Computed values

| Formula | Symmetry | System | Method | Remark | Result |
|---|---|---|---|---|---|
| polar orthorhombic (Pca21) HfO2 with Si on 6.25% of the cation sites, with the dopants filling adjacent cation planes in turn, normal to the polar phase's b axis | - | stress-free, Hf30Si2O64 cell | DFT (PBEsol) | not checked against measurements | unit-cell dimension a 5.250 Å; lattice parameter b 4.993 Å; lattice parameter c 5.025 Å |
| Cu(111)-adsorbed SiH3OCH(CH2N(CH3)2)(CH3) | - | - | optB88-vdW//rev-vdW-DF2 | the same calculation in rev-vdW-DF2 missed its lab check on binding energies; some starts fell apart, so it may be short-lived | ΔG_ads (harmonic approximation, 200 °C, 10 Pa) 0.46 eV; ΔG_ads (harmonic approximation, 300 °C, 10 Pa) 0.71 eV; ΔG_ads (harmonic approximation, 400 °C, 10 Pa) 0.96 eV |
| EtSH adsorbed on hydroxylated β-Ga2O3(010), with 5.8 terminal OH and 5.8 bridging OH per nm² | - | coverage 0.73 per nm², intact | ωB97M-V//r2SCAN+rVV10 | not checked against measurements | E_ad (negative values indicate attraction to the surface) -0.81 eV |
| aqueous-phase scission of the germanium–silicon bond in Ge(SiH3)F2-SiH3 (a molecular model for SiGe) by the F⁻ ion | - | plus 3 explicit H2O, etchant conc. 1 M, proceeding associatively | r2SCAN-D4/SMD//B3LYP-D4 | this method missed its lab check | G_rel of the reactant complex (RC) at 25 °C, with the infinitely separated reactants set to zero 22.7 kJ mol⁻¹; free energy of the Ge–F bond-forming transition state TS1 relative to the isolated reactants at 25 °C 35.3 kJ mol⁻¹; ΔG of the first intermediate (adduct) vs. separated reactants at 25 °C 4.6 kJ mol⁻¹; ΔG‡(TS2) with respect to the separated reactants for Ge–O bond formation at 25 °C 57.4 kJ mol⁻¹; ΔG(IM2) relative to isolated reactants (adduct, T = 25 °C) 52.9 kJ mol⁻¹; ΔG(separated reactants → Ge-Si cleavage TS3) at 25 °C 124.8 kJ mol⁻¹ |
| substitutional fluorine impurity (F_O) in amorphous In-Ga-Zn-O of composition In:Ga:Zn = 1:4:1 | - | for E_F at the conduction band minimum and ½F2 and ½O2 reservoirs, at the oxygen site formerly bound to gallium at 1.81, 1.93 and 1.94 Å | HISS | a learned potential made the glass; not checked against measurements; one site in one model | formation energy at charge +1 0.08 eV |
| Zr2Si (dizirconium silicide) | I4/mcm | r2SCAN-relaxed structure | PBEsol + Boltzmann transport with a constant mean free path | the same calculation in r2SCAN missed its lab check; a component's sign depends on the scattering that is assumed; so anisotropic that a polycrystal's value can lie far from the mean | weak-field ordinary Hall coefficient at 295 K with the magnetic field along the a axis 0.200 ×10⁻¹⁰ m³/C; normal Hall coefficient at 295 K in a weak magnetic field parallel to c (negative for n-type conduction) 8.13 ×10⁻¹⁰ m³/C; direction-averaged initial slope dρ_H/dB of the ordinary Hall resistivity at 295 K (negative if electron-like) 2.85 ×10⁻¹⁰ m³/C |
| CH3CHC(O)CHCHC on the (211) surface of rhodium | - | - | optB88-vdW//rev-vdW-DF2 | the same calculation in rev-vdW-DF2 missed its lab check | formation energy referenced to gas-phase CH4, H2O and H2 5.03 eV |
| GaMe3 adsorbed on bare Co(0001) | - | coverage 1.19 per nm², reacted: split into GaCH3 (on Co) and 2 × CH3 (on Co), 2 Ga-C bonds opened | rev-vdW-DF2 | the same calculation in r2SCAN+rVV10 missed its lab check; other products may be lower | reactive adsorption energy from the gas (negative if exothermic) -2.45 eV |
| (10-10) face of β-Si3N4, initially adsorbate-free, following HCl uptake of 6.8 molecules/nm² | - | removal of one surface atom as NH3(g), 1.32 nm^2 surface supercell | r2SCAN+rVV10 | not checked against measurements; a rebuilt layer, which a real surface needn't reach; an upper bound | energy cost of removal at the easiest site found, with any ligands abstracted from the surface 5.68 eV |
| gaseous InBrI⁺ | - | singlet, cation of: bromoiodoindium | ωB97X-D3(BJ) | - | Hirshfeld charge of the indium atom 0.81 e; Hirshfeld charge of the bromine atom 0.03 e; Hirshfeld charge of the iodine atom 0.16 e |
| Au (gold) | Fm-3m | coherent twin boundary on (111) | DFT (r2SCAN) | rough | excess volume per unit fault area, ΔV/A 0.02 Å |
| gaseous In2Br6 in the saturated vapor over solid InBr3 | - | layer structure, SG C2/m, 2 f.u./primitive cell | PBE0-D4//rev-vdW-DF2 | the same calculation in rev-vdW-DF2 missed its lab check on differences between like compounds; melting and decomposition are ignored; the volume may be wrong, to judge by measurements | amount fraction at the temperature at which the equilibrium vapour pressure is 1 Torr 0.36 |